Computed values

trigonal Sc3Sb2S(11-20) slab in No. 164, thickness t = 7.8 Å by HSEsol+SOC => near-Fermi-level density of states (DOS, window half-width ≈ 0.2 eV) 0.340 states/eV per atom
hexagonal Ca2Pd in No. 189 by r2SCAN meta-GGA => volume per atom 26.9 Å^3/atom
PbSnS2 in R-3m, Sb substituting for Sn, 1 in 7 by rVV10 (remark: doubtful: it includes the strain energy of another functional's geometry) => substitutional energy 1.20 eV
rhombohedral ScTi3Co8 in No. 160 by r2SCAN meta-GGA (remark: doubtful: a missing or small moment may come from starting with too little spin, or none) => heat of formation -0.14 eV atom⁻¹
orthorhombic Mo3CP in No. 63 by DFT (PBEsol) => heat of formation -0.34 eV atom⁻¹
monoclinic AlInV2O8 in No. 12 by GAM => isotropic aggregate VP 6.301 km s⁻¹, isotropic aggregate VS 3.585 km s⁻¹, Debye temperature (elastic) 508.9 K
orthorhombic MnFe2PtNi4 in No. 38 by HSE06 hybrid DFT => volume per atom 12.4 Å^3/atom
LaAu6 in C2/c, (010) surface, 7.8 Å film by r2SCAN meta-GGA => near-Fermi-level density of states (DOS, window half-width ≈ 0.2 eV) 0.335 states/eV per atom
monoclinic HfZrNb2S8 in No. 12, Zr(Nb)^× center, 24-site supercell by rVV10 => near-Fermi-level density of states (DOS, window half-width ≈ 0.4 eV) 0.366 states/eV per atom
hexagonal EuCdSn(10-10) slab in No. 186, thickness t = 16.9 Å by HSE06 hybrid DFT => spin polarization around the Fermi energy 27.45 %, maximum local spin moment 7.098 Bohr magnetons
monoclinic ZnSb2(100) slab in No. 14, thickness t = 9.8 Å by vdW-DF2 => calculated Eg^dir 0.741 eV
trigonal Cs2Sb2Al2O7(10-11) slab in No. 164, thickness t = 8.7 Å by BLYP (remark: doubtful: it includes the strain energy of another functional's geometry) => specific surface energy 0.60 J m⁻²
CdZn7S6Te2 in Cm, Sb substituting for Te (next to 1 Cd and 3 Zn), 1 in 4 by r2SCAN meta-GGA (remark: doubtful) => total spin magnetic moment of the cell 0.333 Bohr magnetons, maximum local spin moment 0.094 Bohr magnetons
hexagonal SrAuBi in No. 194, As(Bi) center, site fraction 1/8 by HSE06 hybrid DFT => calculated electronic gap between occupied and empty levels 0.000 eV
Pt2Si3 in P63/mmc, (10-10) surface, 10.1 Å film by SG4 => near-Fermi-level density of states (DOS, window half-width ≈ 0.2 eV) 0.429 states/eV per atom
cubic Co3Si in No. 225, Ge(Si) center, site fraction 1/8 by PBEsol+DMFT => max. long-lived d moment (PM state) 1.583 Bohr magnetons, maximum short-time (τ = 0) d-shell moment 1.835 Bohr magnetons
trigonal Ba3CaGe2O8 in No. 164 by PBEsol+D3 => calculated max. energy gap near EF 4.200 eV, calculated electronic gap between occupied and empty levels 4.200 eV
hexagonal CaCuAs in No. 187 by DFT (PBEsol) => volume per atom 19.7 Å^3/atom
orthorhombic CaPbHf2O6 in No. 44, V(O)^× center (site 1 of 3), 40-atom host supercell, chemical potentials taken from the elemental phases by HSE06 hybrid DFT => energy of formation 6.04 eV
ecandrewsite (zinc metatitanate), Mo(Ti) center, site fraction 1/8 by r2SCAN+rVV10 => total spin magnetic moment of the cell 2 Bohr magnetons
Sr6MgAg, (100) thin film, thickness ≈ 9 Å, indexed as {110} in the underlying tetragonal cell, Cd substituted for the outermost Mg by DFT (PBEsol) => average nearest-neighbor distance 3.525 Å, out-of-plane distance between the outermost atoms 5.875 Å, separation between a replacement atom and the closest atom in the rest of the thin film 3.326 Å
tetragonal V5MoFe2 in No. 139, Co(Fe) center, x_Co = 25% by DFT (PBEsol) => near-Fermi-level density of states (DOS, window half-width ≈ 0.4 eV) 0.897 states/eV per atom, spin polarization around the Fermi energy 2.73 %, total spin magnetic moment of the cell 0.332 Bohr magnetons, maximum local spin moment 0.280 Bohr magnetons
Mg3Hf3Zr in P63/m, neutral Zr vacancy, 28-atom cell by r2SCAN meta-GGA => average displacement of first-nearest-neighbor atoms away from the defect site 0.004 Å, maximum displacement of a host atom from its unrelaxed position 0.132 Å
TiAl8 in I4/mmm, (001) surface, 7.8 Å film by GAM (remark: doubtful: it includes the strain energy of another functional's geometry) => specific surface energy 2.09 J m⁻²
rhombohedral NaAgF6 in No. 148, Mg(Na) center, site fraction 1/4 by r2SCAN meta-GGA => a 5.032 Å, length of lattice vector c 14.32 Å, mean distance between the dopant and its 6 nearest neighbours 2.017 Å, relative variation of the volume per atom -3.441 %
Ti3Pt3Ge2Si in Imm2, (100) surface, 4.2 Å film by r2SCAN meta-GGA => specific surface energy 2.03 J m⁻²
monoclinic HgS (mercuric sulfide) in No. 8 by HSE06 hybrid DFT => calculated band-gap energy 0.46 eV [measured: HgS (trigonal): band gap = 2.0 eV (approximate value)]
tetragonal Ca2Pt3AlGe4 in No. 115, Pt(Ge)^× center (site 3 of 3), 30-atom host supercell, chemical potentials taken from the elemental phases by r2SCAN meta-GGA => energy of formation 0.10 eV
La2PdSi3 in Fmmm, Ca substituting for La (next to 4 Pd and 8 Si), 1 in 8 by r2SCAN+SOC => near-Fermi-level density of states (DOS, window half-width ≈ 0.4 eV) 0.398 states/eV per atom
tetragonal Ti2Ru3Al(110) slab in No. 123, thickness t = 8.6 Å by MACE-MPA-0 (machine-learned potential) => specific surface energy 2.42 J m⁻²
monoclinic TlAuI6 in No. 12 by PET-MAD-S 1.6 (machine-learned potential) => heat of formation -0.38 eV atom⁻¹
triclinic VRuO3(010) slab in No. 2, thickness t = 16.9 Å by DFT (PBEsol) => net spin moment 0.12 μB/atom